First-principles data

crystal, space group, functional, result
manganous hydroxide, "P2₁2₁2₁, #19", DFT-PBE, "computed smallest direct band-gap energy Eg,dir 1.75 eV"
NbW2O3, P4/mmm, DFT-r2SCAN, shear elastic modulus 123 GPa; Young's modulus 324 GPa
titanium cobalt beryllium boride (Ti₃Co₃BeB₂), "P6̄2m, #189", DFT-r2SCAN, formation energy -0.59 eV atom⁻¹
niobium vanadium nickel boride (NbVNi₂B₂), "Pmn2₁, #31", DFT-r2SCAN, computed band gap 0.00 eV